Calculated properties

| compound | symmetry | case | functional | result |
|---|---|---|---|---|
| hexagonal GaN | - | substitutional magnesium impurity at the gallium site adjacent to a substitutional manganese impurity at the gallium site, charge +1, spin 1, about Cs symmetry, nucleus: Ga with 4 N at 1.93 to 2.02 Å, 3.2 Å from the atom with the most spin, mean of 2 alike | DD-PBE0 on HSE06 geometries | ⁶⁹Ga quadrupole coupling constant 26.9 MHz; Voronoi atomic spin population ρ 0.010 electrons |
| beta-Ga$_2$O$_3$ | C2/m, #12 | substitutional calcium impurity at the gallium site adjacent to a substitutional nitrogen impurity at the oxygen site, charge +3, spin 1/2, on the O site with 3 Ga at a mean 1.91 Å and the Ga site with 6 O at a mean 2.00 Å, about C1 symmetry, nucleus: Ga with 4 O at 1.77 to 2.02 Å, 2.6 Å from the atom with the most spin | HSE | ⁶⁹Ga quadrupole coupling constant 58.0 MHz; quadrupole asymmetry parameter 0.31; Voronoi atomic spin population ρ 0.012 electrons; s-orbital spin population in the atom's PAW sphere 0.003 electrons; p-orbital spin population in the atom's PAW sphere 0.006 electrons; integrated d spin density inside the atomic PAW sphere 0.004 electrons |